First-principles data

With r2SCAN, we obtain for Ni9Re2La (space group R-3m) a density ρ of 11.30 g/cm3, an E_compound − E_competing phases of 141 meV atom⁻¹, an E_coh of 5.08 eV atom⁻¹ and a N(E_F) of 0.78 per eV per atom.

Calculations on Ac3ThPSe5 (space group Pmn21) with r2SCAN+rVV10 yield a mass fraction released as Se in the first step of 2.9 %.

Calculations on NbRaO3 (space group Pm-3m) with r2SCAN yield a density ρ of 8.56 g/cm3, an E_coh of 6.30 eV atom⁻¹ and a N(E_F) of 0.26 per eV per atom.

With r2SCAN, we obtain for WBaON2 (space group P3_1) a volume of 14.0 Å^3/atom.